The reaction N-H* + Hf(NMe2)4 → N-Hf(NMe2)3* + HNMe2 (Hf(NMe2)4 = tetrakis(dimethylamido)hafnium) on (0001)-oriented β-Si3N4 surface exposing 6.0 Si-H sites/nm² and 6.0 NH sites/nm² (1.50 nm² supercell) was studied in rev-vdW-DF2//r²SCAN+rVV10 (remark: not checked against measurements; the gaseous product is hardly bound there), where its reaction energy (from the separated reactants to the adsorbed products) equals 0.23 eV. The reaction O-H* + Hf(NMe2)4 → O-Hf(NMe2)3* + HNMe2 (Hf(NMe2)4 = tetrakis(dimethylamido)hafnium) at a full inhibitor layer of dichlorodimethylsilane (bound by SiMe2Cl2 + H* → SiC2H6Cl* + HCl; 3.3 per nm²) on amorphous HfO2 with 6.7×10¹⁴ OH/cm² (surface cell area 1.19 nm², p = 10 Pa) was studied in transition-state theory on r²SCAN+rVV10 (remark: not checked against measurements; one patch of a glass that a learned potential made; with estimated vibrations), where its log10 of the prefactor of the reaction from the adsorbed state in s⁻¹ (250 °C) equals 9.9 and its log10 of the rate constant of the reaction from the adsorbed state in s⁻¹ (250 °C) equals -14.4. Hf(NO3)4 adsorbed on a full inhibitor layer of aniline (bound by aniline → C6H6N* + ½ H2; 5.4 per nm²), less one molecule per cell, on bare Cu(111) surface (1.48 nm² supercell) was studied in r²SCAN+rVV10, where its height of the precursor's Hf above the undisturbed layer's top heavy atom equals 3.2 Å. Within transition-state theory on r²SCAN+rVV10, the reaction Mo(C6H6)2 → Mo(C6H6)* + C6H6 on amorphous MoO3 with an OH density of 4.1 nm⁻², as a model of native Mo oxide (surface cell area 1.46 nm², p = 10 Pa) (remark: this method missed its lab check on sticking probabilities; a higher saddle may lie on the way; a lower path may exist; from a constrained structure, not a true saddle; its electronic state is in doubt; one patch of a glass that a learned potential made; other bonds change too; the path was followed in a higher electronic state; with estimated vibrations) is found to have a log10 of the prefactor of the reaction from the adsorbed state in s⁻¹ (250 °C) of 15.0 and a log10 of the rate constant of the reaction from the adsorbed state in s⁻¹ (250 °C) of 3.1. Tricarbonyl(trimethylenemethane)ruthenium adsorbed on a full inhibitor layer of butanethiol (bound by BuSH + NH2* → C4H9S* + NH3; 3.4 per nm²) on (NH2 + H)/Si(100)-(2×1) (1 NH2 and 1 H per dimer, all NH2 on the same side of the row) (1.18 nm² supercell) was studied in transition-state theory on optB88-vdW//r²SCAN+rVV10 (remark: not checked against measurements; with estimated vibrations), where its log10 of the rate constant of molecular desorption in s⁻¹ (150 °C) equals 11.6 and its log10 of the rate constant of molecular desorption in s⁻¹ (250 °C) equals 12.7. Within optB88-vdW//r²SCAN+rVV10, the reaction C5H9O2* → C4H9* + CO2 at a full inhibitor layer of pivalic acid (bound by tBuCOOH → C5H9O2* + ½ H2; 3.9 per nm²) on bare TiN(100) (1.78 nm² cell) (remark: r2SCAN+rVV10 missed its lab check on layers' densities and losses; from a constrained structure, not a true saddle; its electronic state is in doubt; the path was followed in a higher electronic state; the saddle may be that of another motion) is found to have an activation barrier of 3.20 eV. The reaction Ru(acac)3 → Ru(acac)2* + acac* (Ru(acac)3 = tris(acetylacetonato)ruthenium) at a full inhibitor layer of bis(dimethylamino)dimethylsilane (bound by SiMe2(NMe2)2 → SiC6H17N2* + ½ H2; 1.9 per nm²), less one molecule per cell, on bare Ru(0001) surface (surface cell area 1.57 nm², p = 10 Pa) was studied in transition-state theory on optB88-vdW//r²SCAN+rVV10 (remark: not checked against measurements; from a constrained structure, not a true saddle; the product can fall back, so it assumes a further step that takes 1 s; the top may be a constrained point on the way into the layer; with estimated vibrations), where its log10 of the net rate per site in s⁻¹, ignoring competing reactions (150 °C) equals -10.2, its log10 of the net rate per site in s⁻¹, ignoring competing reactions (250 °C) equals -8.3 and its log10 of the net rate per site in s⁻¹, ignoring competing reactions (350 °C) equals -8.1. Within HSE06-D3(BJ)//r²SCAN+rVV10, the reaction O-H* + ZnEt2 → O-ZnEt* + C2H6 (ZnEt2 = diethylzinc) at a full inhibitor layer of (dimethylamino)trimethylsilane (bound by SiMe3(NMe2) + H* → SiC3H9* + C2H7N; 2.7 per nm²) on amorphous Al2O3 with 7.2×10¹⁴ OH/cm² (1.11 nm² supercell) (remark: not checked against measurements; one patch of a glass that a learned potential made; the slab has a lower form) is found to have a transition-state energy (relative to the separated reactants) of 0.00 eV, an activation barrier (from the adsorbed state) of 0.80 eV, a shift of the transition-state energy by the inhibitor (inhibited less uninhibited surface, each at its best site) of 0.64 eV, a reaction energy (from the separated reactants to the adsorbed products) of -1.63 eV and a reaction energy (from the separated reactants to the separated products) of -1.38 eV. Tricarbonyl(trimethylenemethane)ruthenium adsorbed on a full inhibitor layer of acetylacetone (enol) (bound by Hacac + OH* → C5H7O2* + H2O; 2.5 per nm²), less one molecule per cell, on model Ru native oxide: disordered RuO2 overlayer on Ru(0001), 3.8 OH per nm² (surface cell area 1.57 nm², p = 10 Pa) was studied in transition-state theory on r²SCAN+rVV10 (remark: not checked against measurements; one patch of a glass that a learned potential made; with estimated vibrations), where its log10 of the equilibrium fractional coverage by the intact molecule, ignoring reactions (250 °C) equals -5.9. Bis(1-dimethylamino-2-propoxo)nickel adsorbed on a full inhibitor layer of (dimethylamino)trimethylsilane (bound by SiMe3(NMe2) + H* → SiC3H9* + C2H7N; 0.7 per nm²) on methylated amorphous SiO2 with 2.8 Si-CH3/nm² and 1.4 OH/nm² (model of SiOCH) (1.45 nm² supercell) was studied in transition-state theory on r²SCAN+rVV10 (remark: not checked against measurements; one patch of a glass that a learned potential made; the slab may have a lower form; with estimated vibrations), where its Arrhenius activation energy of molecular desorption (250 °C) equals 0.78 eV, its log10 of the prefactor of molecular desorption in s⁻¹ (250 °C) equals 19.0, its log10 of the rate constant of molecular desorption in s⁻¹ (150 °C) equals 9.7, its log10 of the rate constant of molecular desorption in s⁻¹ (250 °C) equals 11.5 and its log10 of the rate constant of molecular desorption in s⁻¹ (350 °C) equals 12.7. The reaction [C4H9O3P]H* + MoCl5 → [C4H9O3P]MoCl4* + HCl at a full inhibitor layer of butylphosphonic acid (bound by BuPO3H2 → PC4H10O3* + ½ H2; 5.4 per nm²), less one molecule per cell, on bare Co(0001) (1.47 nm² cell, gas at 10 Pa) was studied in transition-state theory on optB88-vdW//r²SCAN+rVV10 (remark: not checked against measurements; an upper limit; each molecule is taken to wait as the bound ion; from a constrained structure, not a true saddle; its electronic state is in doubt; the top may be a constrained point on the way into the layer; with estimated vibrations), where its log10 of the reverse rate constant in s⁻¹ (400 °C) equals 7.3. Within transition-state theory on r²SCAN+rVV10, the reaction Si(nPr)(OMe)3 → Si(nPr)(OMe)2* + OMe* (Si(nPr)(OMe)3 = trimethoxy(propyl)silane) on native oxide of Co metal (wurtzite CoO(0001) model, 5.7 bridging OH groups per nm²) (surface cell area 1.40 nm², p = 10 Pa) (remark: this method missed its lab check on sticking probabilities; a higher saddle may lie on the way; a lower path may exist; includes a rearrangement of the surface; with estimated vibrations) is found to have a log10 of the prefactor of the reaction from the adsorbed state in s⁻¹ (250 °C) of 13.1 and a log10 of the rate constant of the reaction from the adsorbed state in s⁻¹ (250 °C) of 7.0. The reaction MoO2(acac)2 → C10H13MoO6* + H* (by C-H scission; MoO2(acac)2 = bis(acetylacetonato)dioxomolybdenum) at a full inhibitor layer of bis(dimethylamino)dimethylsilane (bound by SiMe2(NMe2)2 → SiC4H12N* + C2H6N*; 1.3 per nm²) on bare W(110) surface (1.48 nm² supercell) was studied in r²SCAN+rVV10 (remark: the inhibitors move aside, over an unknown barrier), where its Bader charge of the reacting C atom at the transition state equals -0.16 e.